Calculated properties

Calculations on a silicon–hafnium defect pair (Si_{Y}–Hf_{Y}) in cubic Y2O3 (#206) (ground-state configuration in each charge state) with HSE06 hybrid DFT (remark: the supercell may bias an open shell's anisotropy; its two charges lie on unlike sites or axes; not checked against measurements) yield a transition level above the valence band top at a hydrostatic volume change of -1.5% (0/-1) of 5.230 eV, a transition level above the valence band top at a hydrostatic volume change of +1.5% (0/-1) of 4.984 eV, a transition level above the valence band top at -2% biaxial strain in the (001) plane in the most favourable orientation (0/-1) of 5.178 eV, a transition level above the valence band top at +2% biaxial strain in the (001) plane in the most favourable orientation (0/-1) of 4.868 eV, a transition level above the valence band top at -1% strain under uniaxial stress along [110] in the most favourable orientation (0/-1) of 5.133 eV and a transition level above the valence band top at +1% strain under uniaxial stress along [110] in the most favourable orientation (0/-1) of 5.100 eV.